| formula | case | method | remark | result |
|---|---|---|---|---|
| polar orthorhombic (Pca21) HfO2 with Ba on 3.12% of the cation sites and compensating vacancies on 1.56% of the O sites | (001) film at 0% biaxial strain, one quasi-random Hf31BaO63 cell, uniform polarization reversal through the tetragonal structure | DFT (PBEsol) | not checked against measurements; the tetragonal structure is distorted | switching barrier 69.9 meV per formula unit; energy of the reversed state relative to the start, with the dopants left in place 46.5 meV per formula unit; spontaneous polarization (half the charge switched along c) 48.9 μC/cm² |
| HfO$_{2}$ (Pca2₁) | (011) film at -3% biaxial strain, uniform polarization reversal through the tetragonal structure | HSE06 on r2SCAN+rVV10 geometries | not checked against measurements | switching barrier 57.5 meV per formula unit |
| Ga-substituted polar orthorhombic Hf$_{0.5}$Zr$_{0.5}$O$_{2}$ with Ga on 6.25% of cation sites and 1.56% of the O sites vacant to compensate it | (001) film at -1% biaxial strain, one quasi-random Hf15Zr15Ga2O63 cell, uniform polarization reversal with oxygen crossing the cation planes, through Pbcm | DFT (PBEsol) | not checked against measurements | switching barrier 135.6 meV per formula unit; energy of the reversed state relative to the start, with the dopants left in place 7.4 meV per formula unit; spontaneous polarization (half the charge switched along c) 69.7 μC/cm² |
| Mg-Zr co-doped wurtzite AlN with 12.5% Mg and 12.5% Zr on the cation sites | stress-free, one quasi-random Al36Mg6Zr6N48 cell, lowest unconstrained path found for polarization reversal in 48 formula units | HSE06 on r2SCAN+rVV10 geometries | not checked against measurements | switching barrier 62.5 meV per formula unit |
| wz-Al$_{0.75}$Sc$_{0.25}$N with a cation-site Y concentration of 8.33% | (0001) film at +2% biaxial strain, one quasi-random Al32Sc12Y4N48 cell, uniform polarization reversal through the layered hexagonal structure | HSE06 on r2SCAN+rVV10 geometries | not checked against measurements | switching barrier 156.9 meV per formula unit |
| polar orthorhombic (Pca21) ZrO2 with N on 3.12% of the anion sites and compensating vacancies on 1.56% of the O sites | stress-free, Zr32O61N2 cell, uniform polarization reversal with oxygen crossing the cation planes, through Pbcm | DFT (PBEsol) | not checked against measurements | switching barrier 147.6 meV per formula unit; energy of the reversed state relative to the start, with the dopants left in place 16.8 meV per formula unit; spontaneous polarization (half the charge switched along c) 66.3 μC/cm² |
| Ca-substituted polar orthorhombic HfO$_{2}$ with Ca on 3.12% of cation sites and 1.56% of the O sites vacant to compensate it | (111) film at -3% biaxial strain, one quasi-random Hf31CaO63 cell, uniform polarization reversal with the polar and spacer layers swapping roles | DFT (PBEsol) | not checked against measurements | switching barrier 43.2 meV per formula unit; energy of the reversed state relative to the start, with the dopants left in place 33.1 meV per formula unit; spontaneous polarization (half the charge switched along c) 52.8 μC/cm² |
| orthorhombic Pca2_1 Hf$_{0.5}$Zr$_{0.5}$O$_{2}$ with La and Sc on 3.12% and 3.12% of the cation sites and compensating V_O on 1.56% of the O sites | stress-free, one quasi-random Hf15Zr15LaScO63 cell, uniform polarization reversal through the tetragonal structure | DFT-LDA | not checked against measurements; the tetragonal structure is distorted | switching barrier 51.6 meV per formula unit; energy of the reversed state relative to the start, with the dopants left in place 25.2 meV per formula unit; spontaneous polarization (half the charge switched along c) 50.9 μC/cm² |
| wurtzite AlN with Mg on 8.33% of the cation sites and Ti on 8.33% of the cation sites | (0001) film at 0% biaxial strain, one quasi-random Al40Mg4Ti4N48 cell, uniform polarization reversal through the layered hexagonal structure | HSE06 on r2SCAN+rVV10 geometries | not checked against measurements | switching barrier 316.3 meV per formula unit |
| polar orthorhombic (Pca21) ZrO2 with Mg on 3.12% of the cation sites and compensating vacancies on 1.56% of the O sites | (001) film at +1% biaxial strain, one quasi-random Zr31MgO63 cell, uniform polarization reversal through the tetragonal structure | DFT (PBEsol) | not checked against measurements | switching barrier 33.9 meV per formula unit; energy of the reversed state relative to the start, with the dopants left in place 6.6 meV per formula unit; spontaneous polarization (half the charge switched along c) 46.7 μC/cm² |
| AlN (wurtzite), Sc content 16.7% of all cation sites, adjacent basal planes filled in turn by Sc | stress-free, Al40Sc8N48 cell, lowest unconstrained path found for polarization reversal in 48 formula units | DFT (r2SCAN) | not checked against measurements | switching barrier 74.8 meV per formula unit |
| Ca-Ti co-doped wurtzite AlN with 4.17% Ca and 4.17% Ti on the cation sites | stress-free, one quasi-random Al44Ca2Ti2N48 cell, lowest unconstrained path found for polarization reversal in 48 formula units | DFT (PBEsol) | not checked against measurements | switching barrier 78.6 meV per formula unit |
| wz-Al$_{0.67}$Sc$_{0.33}$N with a cation-site B concentration of 12.5% | stress-free, one quasi-random Al26Sc16B6N48 cell, uniform polarization reversal through the layered hexagonal structure | DFT (r2SCAN) | not checked against measurements | switching barrier 173.6 meV per formula unit; energy of the reversed state relative to the start, with the dopants left in place 58.4 meV per formula unit |
| Pca2₁ HfO$_{2}$ with 6.25% Ta on cation sites and 3.12% N on anion sites | stress-free, one quasi-random Hf30Ta2O62N2 cell, lowest unconstrained path found for polarization reversal in 32 formula units | DFT (r2SCAN) | not checked against measurements | switching barrier 66.2 meV per formula unit |
| Pca2_1 ZrO$_{2}$:Ce (12.5% of cation sites) with the dopants placed in successive adjacent cation planes perpendicular to the polar phase's c axis | stress-free, Zr28Ce4O64 cell, uniform polarization reversal through the tetragonal structure | DFT-LDA | not checked against measurements | switching barrier 9.0 meV per formula unit; energy of the reversed state relative to the start, with the dopants left in place 0.0 meV per formula unit; spontaneous polarization (half the charge switched along c) 48.2 μC/cm² |
| wz-Ga$_{0.75}$Sc$_{0.25}$N with a cation-site La concentration of 2.08% | stress-free, one quasi-random Ga35Sc12LaN48 cell, uniform polarization reversal through the layered hexagonal structure | r2SCAN+rVV10 | not checked against measurements | switching barrier 270.9 meV per formula unit; energy of the reversed state relative to the start, with the dopants left in place 7.5 meV per formula unit; spontaneous polarization (half the charge switched along c) 120.0 μC/cm² |